Computed values

compound & symmetry & system & functional & remark & result \\
\hline
ruthenium adatom layer on the RuAl(110) surface exposing both aluminum and ruthenium & - & in-plane cell area 1.01 nm² & rev-vdW-DF2 & - & work function (1.0 per nm²) 4.67 eV; mean Bader charge per adsorbate (1.0 per nm²) -0.73 e; work function (15.8 per nm²) 5.31 eV; mean Bader charge per adsorbate (15.8 per nm²) -0.27 e; work function (16.8 per nm²) 5.03 eV; mean Bader charge per adsorbate (16.8 per nm²) -0.25 e \\
platinum & Fm-3m, cubic & Rh substituting for Pt at the (111) coherent twin boundary & r2SCAN meta-GGA & this method missed its lab check & change in the fault energy per 1% of sites (estimated for a dilute random solution) -0.8 mJ/m² \\
cobalt disilicide & Fm-3m, cubic & phosphorus interstitial, most stable site: P substituting for Co with the Co atom pushed out, P with 1 Co and 8 Si neighbours, Co atoms relaxed off their lattice sites, relative to gaseous P2 & r2SCAN meta-GGA & not checked against measurements & solution energy (without zero-point energy) 0.22 eV; solution energy (with zero-point energy) 0.25 eV \\
surface reaction Ru(CO)$_5$(ads) → Ru(CO)$_4$(ads) + CO(ads) on Ru(0001) at an initial CO coverage of 3.8 nm⁻² & - & in-plane cell area 1.59 nm² & optB88-vdW//rev-vdW-DF2 & the same calculation in rev-vdW-DF2 missed its lab check on clean surfaces' barriers; a ligand is bound by another atom than usual; it may split as it lands; the saddle is mainly another motion than the bond's breaking; the top lies below the separated reactants or products & activation barrier from the adsorbed reactant -0.10 eV \\
OH-terminated α-cristobalite SiO$_2$(101) with 4.9 single Si-OH groups per nm² & - & band of the Hf-O stretch of OH bonded to Hf (mixed with the antisymmetric Hf-O stretch of O bonded to two Hf; one mode per cell) at the reacting site after the step Hf-O-H* + HfCl4 → Hf-O-HfCl3* + HCl (earlier: HfCl4 binds at O-H and loses Cl as HCl, then H2O replaces the grafted group's Cl with OH, releasing HCl (three times)), in-plane cell area of 1.6 nm² & DFT (PBEsol) & such values missed their lab check in r2SCAN+rVV10; the product may have lower forms; less sure, as it couples to atoms that were held & harmonic wavenumber 634 cm-1 \\
hexagonal lanthana & - & silicon substituting for lanthanum complexed with a native oxygen interstitial, charge +2, spin 1/2, about Cs symmetry, nucleus: O with 1 O at 1.32 Å and 2 La at 2.59 Å, part of the defect and with the most spin & r²SCAN on HSE06 geometries & in a test radical the isotropic part was over 25% off the all-electron value & isotropic ¹⁷O hyperfine coupling a -72.1 MHz; axial ¹⁷O hyperfine coupling b (A∥ = a + 2b) -92.7 MHz \\
the product complex of the gas-phase ligand exchange RhF6 + TiCl4 → RhClF5 + TiCl3F & - & quartet & r²SCAN-D4//ωB97X-D3(BJ) & not checked against measurements & enthalpy at 298 K relative to the separated reactants -146.9 kJ/mol \\
amorphous GaF$_3$ model & - & ligand transfer F* + Hacac → acac* + HF, which hands acac to a top Ga atom (originally bonded to 5 F), surface area of 1.39 nm² per cell & transition-state theory on ωB97M-V//r²SCAN+rVV10 & r2SCAN+rVV10 missed its lab check on barriers; a lower path may exist; one site of one small amorphous model; the products lie above the transition state & log10 of the rate constant of crossing the barrier in s⁻¹ (from the adsorbed state, 150 °C) 2.9; log10 of the rate constant of crossing the barrier in s⁻¹ (from the adsorbed state, 250 °C) 4.8; log10 of the rate constant of crossing the barrier in s⁻¹ (from the adsorbed state, 350 °C) 6.1 \\
titanium diboride & P6/mmm, hexagonal & gold diffusion by exchange with a vacancy, substituting for Ti, as a complex with a vacant Ti site & PBEsol on r²SCAN geometries & not checked against measurements; may not be converged with the cell's size & solute-vacancy binding energy (positive if they attract) 0.48 eV \\
bare TiO$_2$ anatase (101) surface & - & Hf atom (bonded to 4 Cl, and to 3 O of the surface) of intact adsorbed HfCl4, coverage 0.86 × 10¹⁴ cm⁻² & HSE06 ΔSCF on r²SCAN+rVV10 geometries & not checked against measurements; less sure for a transition metal in a compound & core-level Hf 4f7/2 binding-energy shift (relative to Hf bonded to 4 Cl in gaseous HfCl4) -1.79 eV \\
amorphous solid VSi$_2$ & - & melt-quench structure, spins initialised parallel & r²SCAN on PBEsol geometries & some moments ended antiparallel, which may not be the lowest order; not fully relaxed; this functional tends to overestimate metals' moments; a learned potential made the glass & mean size of an atom's magnetic moment 0.06 μB; largest size of an atom's magnetic moment 0.98 μB \\
oxygen interstitial near the heterointerface of an amorphous ZrO$_2$ film on amorphous Al$_2$O$_3$ & - & z = 2.7 Å into a-ZrO$_2$ (z = 0 at interface 1), bonding neighbors: q = +2, 1 Al + 1 O, and q = -2, 3 Al & r2SCAN meta-GGA & one site in one model; a metastable level in HSE06; the glass itself may hold the carrier; includes a wider rearrangement of the stack; not converged with the cell's size; its depth differs with its charge; the same calculation in HSE06 missed its lab check & transition level above valence band of amorphous ZrO2 (-1/-2) 0.72 eV \\
amorphous In-Zn oxide (In:Zn = 2:1) & - & O atom (bonded to 3 In; 3.76 Å from the defect) at an O vacancy (charge +2; the missing O was bonded to 3 In; nearest metals In at 2.4 Å, In at 2.5 Å, Zn at 2.8 Å, In at 3.2 Å and In at 3.4 Å) & r2SCAN meta-GGA & such values missed their lab check; a learned potential made the glass & quadrupole coupling C_Q of ¹⁷O 4.38 MHz; field-gradient asymmetry η 0.51 \\
bixbyite In2O3 & Ia-3 & Hf on In's site next to Zn on In's site, charge +1, spin 1/2, on the In site with 6 O at a mean 2.19 Å and the In site with 6 O at a mean 2.19 Å, about C1 symmetry, nucleus: In with 6 O at 2.12 to 2.43 Å, 2.43 Å from the atom with the most spin & DD-PBE0 on HSE06 geometries & a lower, rearranged state exists & quadrupole coupling eQVzz/h of ¹¹⁵In -110 MHz; net spin on the atom (in its Voronoi cell) -0.004 electrons \\
AlSb (F-43m) with Te on 6.25% of the Sb sites (1.1×10²¹ cm⁻³) & - & periodic array of neutral dopants, at the undoped r2SCAN+rVV10 lattice, no spin-orbit coupling & LAK on r²SCAN geometries & the same calculation in HSE06 missed its lab check; the sampled k-points may miss some valleys & optical effective mass (undoped host with as many electrons in jellium) 0.414 m_e; unscreened plasma energy (undoped host with as many electrons in jellium) 1.89 eV \\
a-GaZnO (Ga:Zn = 1:1) & - & O atom (neighbours Ga at 1.88 Å (which has 4 O), Zn at 1.95 Å (4 O), Zn at 2.08 Å (4 O), Zn at 2.14 Å (4 O); 2.4 Å from the defect) at interstitial H (charge -1; as H on metal; nearest metals Zn at 1.6 Å, Zn at 1.8 Å, Ga at 3.1 Å, Ga at 3.1 Å and Zn at 3.3 Å) & r2SCAN meta-GGA & not checked against measurements; a learned potential made the glass; usually not the lowest form at this charge; without the cell's charged background, about 0.2 eV higher per unit of positive charge; with the core hole its sign may differ & initial-state O 1s binding-energy shift (relative to its element's mean in the defect-free film) -0.36 eV; initial-state O 1s binding-energy shift (relative to the same atom without the defect) -0.75 eV \\
P at the coincidence interface of Ir(111) with TiN(001) & - & one solute atom per 1.02 nm², matched at 16:11 surface cells, rotated by 4.3°, TiN strained by 3.6% and 0.3% & RPBE & the same calculation in r2SCAN missed its lab check; an idealized interface, with no sites tried inside the TiN & Rice-Wang change in the work of separation per solute atom (negative if embrittling) (solute on the Ir fracture surface) -2.04 eV \\
atomic Ga incorporated interstitially in silicon-rich a-SiN:H ([H] = 13 at.%) & - & lowest-energy site per supercell, averaged over supercells & PBEsol on r²SCAN geometries & not checked against measurements; the glass is a bond-switching model & transition level above valence band (+1/0) 1.56 eV \\
niobium trialuminide & I4/mmm, tetragonal & D0₂₂ lattice compressed along [100] under uniaxial stress, transverse and shear stresses relaxed & r2SCAN meta-GGA & - & transverse strain (along [010], at 0.8% compressive strain) 0.3 %; transverse strain (along [010], at 2% compressive strain) 0.7 %; transverse strain (along [010], at 4% compressive strain) 1.5 %; transverse strain (along [010], at 6% compressive strain) 2.4 %; transverse strain (along [010], at 8% compressive strain) 3.3 %; transverse strain (along [010], at 10% compressive strain) 4.5 % \\
amorphous phase of In-Ga-Zn-O with 5:1:6 cation stoichiometry & - & O atom (bonded to 1 Ga and 3 Zn; 3.68 Å from the defect) at an O vacancy (charge 0; the missing O was bonded to 2 In and 2 Zn; nearest metals In at 1.8 Å, In at 1.9 Å, Zn at 2.0 Å, Zn at 2.6 Å and Ga at 3.7 Å) & LAK on r²SCAN geometries & such values missed their lab check; a learned potential made the glass & quadrupole coupling C_Q of ¹⁷O -1.67 MHz \\
amorphous Al$_2$O$_3$ with 7.2 OH groups/nm² & - & C atom (bonded to 2 H, N and C; one of 4 alike) of intact adsorbed Zr(NEtMe)4, coverage 0.45 × 10¹⁴ cm⁻² & r²SCAN on r²SCAN+rVV10 geometries & one small patch, and a learned potential made the glass; the surface is metastable, as it has a lower form; at best metastable, as a reacted form is lower; a bond of the surface opens & Bader charge of C (ground state) 0.33 e; Bader charge of C (with the core hole, counting its charge) -0.75 e; adsorbate's gain of Bader electrons with the core hole (which overstates the charge transfer) 0.10; range of the initial-state C 1s shifts over the like atoms (highest less lowest) 0.34 eV \\
initially adsorbate-free Mo(100) slab with Cl added at an areal density of 1.3 nm⁻² & - & recoil ejection of MoCl from the surface, outward-normal kick to the whole MoCl group incl. shared ligands, 9 Mo-Mo and 1 Cl-Mo bonds to the surface, Mo 2.11 Å below the highest atom, 0.79 nm² cell, 0 K, single trajectory at 8.232 eV recoil & r²SCAN molecular dynamics & - & force pulling the MoCl back (at 15.9 fs) 3.97 eV/Å; force pulling the MoCl back (at 33.59 fs) 2.94 eV/Å; force pulling the MoCl back (at 53.54 fs) 2.27 eV/Å; force pulling the MoCl back (at 76.5 fs) 1.76 eV/Å; force pulling the MoCl back (at 101.5 fs) 1.47 eV/Å; force pulling the MoCl back (at 131 fs) 1.24 eV/Å \\
2×1-reconstructed Si(001) with rebonded SB steps, otherwise H-terminated & - & reaction C2H4(g) → C2H4* (addition to dangling bonds; one C atom bonds to each site) at the two atoms of the upper terrace's last dimer (bare Si and bare Si), A = 4.73 nm² per surface cell & HSE06-D3(BJ)//r²SCAN+rVV10 with a ωB97M-V cluster correction & not checked against measurements & adsorption energy before reaction (negative if bound) -0.50 eV; reaction energy (from the separated reactants to the product) -2.44 eV \\
bulk MnCl2 & R-3m & etch reaction MnCl2(s) + CNCH3(g) → MnCl2(CNCH3)(g) & RPBE//r²SCAN+rVV10 & only r2SCAN+rVV10 has a lab check's verdict & overall reaction energy per atom removed 0.09 eV \\
B1 magnesia & - & hafnium substituting for magnesium, charge +1, spin 1/2, about D4h symmetry, nucleus: O with 1 Hf at 2.08 Å and 5 Mg at 2.14 to 2.17 Å, 2.08 Å from the atom with the most spin, mean of 2 alike & DD-PBE0 on HSE06 geometries & - & isotropic ¹⁷O hyperfine coupling a 1.80 MHz; axial ¹⁷O hyperfine coupling b (A∥ = a + 2b) -0.74 MHz; quadrupole coupling eQVzz/h of ¹⁷O 0.76 MHz; net spin on the atom (in its Voronoi cell) 0.005 electrons \\
gas-phase dissociative ionization e⁻ + PMe2(tBu) → PMe(tBu) + CH3⁺ + 2 e⁻ & - & - & CCSD(T)//ωB97X-D3(BJ) & not checked against measurements & thermochemical threshold energy at 0 K 12.92 eV \\
the aqueous cleavage of the In-P bond of In(OH)2(H2O)-PH2 (a cluster model of InP) by acid hydrolysis with H3O⁺ & - & 6 further explicit waters, etchant at 1 mol/L, hydrolysis & LC-ωPBE-D3(BJ)/SMD//B3LYP-D4 & this method missed its lab check; no saddle was found, so a constrained structure stands in for it; includes the metal's uptake of water; the metal may hold too few waters & Gibbs energy of the second transition state relative to the separated reactants (In-P breaks, 25 °C) -12.7 kJ/mol \\
C & Fd-3m & interstitial C at the Lomer edge dislocation, Burgers vector 1/2⟨110⟩, line along ⟨110⟩, glide plane (001), core structure: 5/7 ring, one defect per 10.1 Å of line & r2SCAN meta-GGA & this method missed its lab check in Si; the crystal between the cell's cores is strongly sheared & binding energy to the dislocation (positive if they attract, charge 0) 6.19 eV; binding energy to the dislocation (positive if they attract, charge +1) 5.80 eV; binding energy to the dislocation (positive if they attract, charge -1) 7.42 eV \\
hydroxylated m-HfO$_2$(-111), 2.3 terminal OH nm⁻² and 2.3 bridging OH nm⁻² & - & ordered monolayer of the aminosilane C14H16F17NSi (O-H* + R-SiMe2(NMe2) → O-SiMe2R* + HNMe2, R = 1H,1H,2H,2H-perfluorodecyl), molecular coverage 2.29 nm⁻², 1 per periodic cell & rev-vdW-DF2 & - & number of gauche bonds in the tails 0 per cell; mean number of bonds to the surface 1 per molecule; bond length from the molecule's Si to the surface's O 1.66 Å \\
reaction Ir(C2H4)2(acac)* → Ir(C2H4)(acac)* + C2H4* on Ir(211) precovered with 2.2 Si per nm² & - & 1.82 nm² cell, acac: acetylacetonate & r²SCAN+rVV10//rev-vdW-DF2 & the same calculation in rev-vdW-DF2 missed its lab check on clean surfaces' barriers; an adsorbed state may be short-lived; only an estimate, as no saddle converged & activation barrier from the adsorbed reactant 0.67 eV \\
reaction Ni(CH2CHCH2)2(g) + 3 SiH3Cl(g) → NiSi2(s) + SiCl3CH2CHCH2(g) + CH3CHCH2(g) + 4 H2(g) & - & - & optB88-vdW//rev-vdW-DF2 & this method missed its lab check, putting depositions too far uphill & electronic reaction energy -2.91 eV; reaction free energy with each gas at 1 bar (200 °C) -3.87 eV; reaction free energy with each gas at 1 bar (300 °C) -4.06 eV; reaction free energy with each gas at 1 bar (400 °C) -4.27 eV \\
aqueous conversion of [Mn(HSO4)(H2O)5]⁺ (octahedral, sextet, ligand bound by 1 sulfuryl O, protonated at sulfuryl O) to [Mn(HSO4)(H2O)4]⁺ (octahedral, sextet, ligand bound by 2 sulfuryl O, protonated at sulfuryl O) & - & balanced by liquid water; ligand, in any protonation state: sulfate & LC-ωPBE-D3(BJ)/SMD//B3LYP-D4 with no outer waters & not checked against measurements & standard Gibbs energy change at 25 °C 13.4 kJ/mol \\